Relaxed structures from a DFT study of InMe3 adsorbed on α-cristobalite SiO2(101) with 4.9 Si-H per nm²

They can include metastable forms and reference structures, such as a clean host or a free molecule. Learned potentials proposed many of the starting structures, and made any amorphous part.

A slab (C3H25InO56Si32), relaxed in r2SCAN+rVV10 with the first 40 atoms held:
117
Lattice="12.8567 0 0 -2.0524 12.6918 0 0 0 29" pbc="T T F"
H 7.08 2.814 5
H 3.353 5.987 5
H -0.375 9.16 5
H 8.755 12.333 5
H 1.73 0.184 5.474
H 10.859 3.357 5.474
H 7.132 6.53 5.474
H 3.405 9.703 5.474
O 5.86 1.102 6.332
O 2.133 4.275 6.332
O 11.262 7.448 6.332
O 7.535 10.621 6.332
Si 6.589 2.542 6.355
Si 2.862 5.715 6.355
Si -0.866 8.888 6.355
Si 8.264 12.061 6.355
Si 2.254 0.294 6.843
O 9.267 0.518 6.773
Si 11.383 3.467 6.843
O 5.539 3.691 6.773
Si 7.656 6.64 6.843
O 1.812 6.864 6.773
Si 3.929 9.813 6.843
O 10.941 10.037 6.773
O 0 2.816 6.898
O 9.129 5.989 6.898
O 5.402 9.162 6.898
O 1.675 12.335 6.898
Si 5.232 0.017 7.345
O 2.383 1.84 7.29
Si 1.505 3.19 7.345
O 11.512 5.013 7.29
Si 10.634 6.363 7.345
O 7.785 8.186 7.29
Si 6.907 9.536 7.345
O 4.058 11.358 7.29
O 7.806 2.577 7.414
O 4.078 5.75 7.414
O 0.351 8.923 7.414
O 9.48 12.096 7.414
Si 9.103 1.719 7.845
Si 5.376 4.892 7.845
Si 1.649 8.064 7.844
Si 10.778 11.237 7.843
O 10.408 2.673 7.865
O 6.68 5.847 7.864
O 2.953 9.019 7.865
O -0.775 12.191 7.866
O 5.264 0.646 8.834
O 1.539 3.825 8.832
O 10.678 6.987 8.834
O 6.935 10.169 8.832
O 8.897 1.128 9.33
O 5.175 4.303 9.331
O 1.444 7.469 9.328
O 10.581 10.633 9.331
Si 4.693 0.392 10.321
O 0.183 2.16 10.316
Si 0.964 3.575 10.317
Si 10.112 6.752 10.324
Si 6.375 9.921 10.323
O 1.879 11.658 10.328
O 9.322 5.343 10.357
O 5.629 8.489 10.352
O 3.659 1.565 10.72
O -0.059 4.757 10.718
O 9.11 7.964 10.691
O 5.342 11.091 10.728
Si 9.496 1.308 10.82
Si 5.775 4.471 10.823
Si 2.056 7.639 10.815
Si -1.663 10.838 10.809
O 10.958 0.628 10.912
O 7.241 3.801 10.914
O 3.523 6.972 10.896
O -0.209 10.159 10.943
O 9.657 2.868 11.216
O 5.931 6.027 11.236
O 2.209 9.198 11.213
O -1.528 12.399 11.189
Si 12.467 1.04 11.334
O 5.891 0.419 11.406
O 2.161 3.586 11.403
Si 8.748 4.202 11.354
O 11.308 6.779 11.408
Si 5.027 7.365 11.352
O 7.592 9.97 11.388
Si 1.316 10.539 11.355
O 8.499 0.564 11.846
Si 3.482 2.745 11.825
O 4.774 3.721 11.841
Si -0.232 5.929 11.832
O 1.065 6.897 11.848
Si 8.898 9.115 11.811
Si 5.161 12.274 11.83
O 10.195 10.114 11.876
H 12.522 1.531 12.717
H 8.794 4.685 12.742
H 5.058 7.861 12.736
H 1.395 11.028 12.736
H 8.716 8.531 13.14
H 3.306 2.193 13.171
H -0.413 5.367 13.172
H 4.986 11.721 13.176
H -0.362 12.566 13.509
H -0.613 8.507 13.732
H 8.299 11.654 13.76
H 10.801 7.862 14.536
In 10.741 10.645 14.483
C -0.683 12.292 14.514
C -1.291 8.637 14.579
C 8.643 11.185 14.685
H 7.998 10.332 14.9
H 0.923 0.481 14.978
H 0.203 12.004 15.082
H -0.71 8.505 15.493
H 8.527 11.918 15.485

A slab (C3H25InO56Si32), relaxed in r2SCAN+rVV10 with the first 40 atoms held:
117
Lattice="12.8567 0 0 -2.0524 12.6918 0 0 0 29" pbc="T T F"
H 7.08 2.814 5
H 3.353 5.987 5
H -0.375 9.16 5
H 8.755 12.333 5
H 1.73 0.184 5.474
H 10.859 3.357 5.474
H 7.132 6.53 5.474
H 3.405 9.703 5.474
O 5.86 1.102 6.332
O 2.133 4.275 6.332
O 11.262 7.448 6.332
O 7.535 10.621 6.332
Si 6.589 2.542 6.355
Si 2.862 5.715 6.355
Si -0.866 8.888 6.355
Si 8.264 12.061 6.355
Si 2.254 0.294 6.843
O 9.267 0.518 6.773
Si 11.383 3.467 6.843
O 5.539 3.691 6.773
Si 7.656 6.64 6.843
O 1.812 6.864 6.773
Si 3.929 9.813 6.843
O 10.941 10.037 6.773
O 0 2.816 6.898
O 9.129 5.989 6.898
O 5.402 9.162 6.898
O 1.675 12.335 6.898
Si 5.232 0.017 7.345
O 2.383 1.84 7.29
Si 1.505 3.19 7.345
O 11.512 5.013 7.29
Si 10.634 6.363 7.345
O 7.785 8.186 7.29
Si 6.907 9.536 7.345
O 4.058 11.358 7.29
O 7.806 2.577 7.414
O 4.078 5.75 7.414
O 0.351 8.923 7.414
O 9.48 12.096 7.414
Si 9.104 1.718 7.843
Si 5.376 4.893 7.844
Si 1.649 8.065 7.845
Si 10.778 11.237 7.844
O 10.407 2.672 7.866
O 6.68 5.846 7.864
O 2.953 9.02 7.864
O -0.774 12.192 7.864
O 5.262 0.65 8.832
O 1.537 3.82 8.834
O 10.669 6.999 8.831
O 6.952 10.16 8.834
O 8.907 1.113 9.331
O 5.169 4.302 9.33
O 1.449 7.476 9.331
O 10.574 10.642 9.328
Si 4.703 0.401 10.324
O 0.208 2.138 10.329
Si 0.968 3.564 10.322
O 9.315 5.333 10.314
Si 10.095 6.748 10.317
Si 6.387 9.924 10.324
O 5.597 8.516 10.358
O 1.905 11.661 10.353
O 3.67 1.571 10.729
O -0.067 4.735 10.722
O 9.071 7.928 10.719
O 5.386 11.137 10.693
Si 9.521 1.319 10.808
Si 5.771 4.48 10.819
Si 2.049 7.642 10.822
Si -1.669 10.81 10.814
O 10.975 0.64 10.941
O 7.233 3.801 10.909
O 3.516 6.973 10.912
O -0.202 10.144 10.893
O 9.656 2.881 11.187
O 5.932 6.04 11.216
O 2.206 9.199 11.236
O -1.516 12.369 11.214
Si 8.741 4.212 11.331
O 5.92 0.45 11.39
Si 12.5 1.018 11.354
O 2.167 3.592 11.405
O 11.292 6.758 11.402
Si 5.022 7.374 11.354
O 7.584 9.951 11.408
Si 1.302 10.537 11.352
Si 3.489 2.754 11.83
O 4.776 3.735 11.846
Si -0.243 5.917 11.825
O 1.05 6.892 11.84
Si 8.9 9.101 11.832
O 10.199 10.066 11.847
Si 5.174 12.288 11.813
O 8.523 0.596 11.876
H 12.578 1.507 12.736
H 8.796 4.704 12.715
H 5.068 7.856 12.742
H 1.331 11.033 12.736
H 4.995 11.704 13.142
H 3.313 2.202 13.176
H -0.42 5.368 13.172
H 8.719 8.539 13.173
H 10.837 3.061 13.499
H 8.634 11.725 13.692
H 6.629 2.059 13.829
H 7.181 11.027 14.429
In 9.116 1.113 14.48
C 10.513 2.791 14.504
C 7.93 11.813 14.523
C 7.014 1.603 14.746
H 6.398 0.736 14.985
H 10.046 3.667 14.956
H 11.4 2.526 15.081
H 8.487 11.655 15.448
H 6.907 2.339 15.545

The free adsorbate (C3H9In), relaxed in r2SCAN+rVV10:
13
C3H9In
In -0.012 -0.015 0.006
C -2.137 0.397 0.134
H -2.456 0.979 -0.733
H -2.348 0.995 1.023
H -2.728 -0.517 0.178
C 0.736 -2.05 -0.029
H -0.063 -2.774 -0.181
H 1.226 -2.273 0.922
H 1.481 -2.171 -0.816
C 1.389 1.639 -0.099
H 1.592 1.869 -1.147
H 0.983 2.536 0.368
H 2.337 1.385 0.375
